First-principles data

At the DFT (PBEsol) level, Pb3SSe2 (Immm, No. 71) shows an enthalpy of formation of -0.54 eV atom⁻¹. At the PBE+D3(BJ) level, a two-dimensional structure of HfVS4 (P2/m, No. 10) (layer number N = 1) shows an enthalpy of formation of -1.16 eV atom⁻¹. At the DFT (PBEsol) level, HfZrCO (R3m, No. 160) shows an enthalpy of formation of -1.87 eV atom⁻¹. At the r2SCAN meta-GGA level, theta-Al2O3 (C2/m, No. 12) (remark: doubtful: it includes the strain energy of another functional's geometry) shows an enthalpy of formation of -3.34 eV atom⁻¹. In the lab, Al2O3 (α, R-3c) shows a formation enthalpy of -1675.7 kJ/mol.